First-principles data

Task: estimate the r2SCAN+rVV10 result for BuOH adsorbed on bare Cu(111) (1.14 intact molecules per nm²).
Answer: closest bonding distance of adsorbate O to surface Cu 2.17 Å, largest Δd(C-O) on adsorption 0.021 Å and largest Δd(C-H) on adsorption 0.011 Å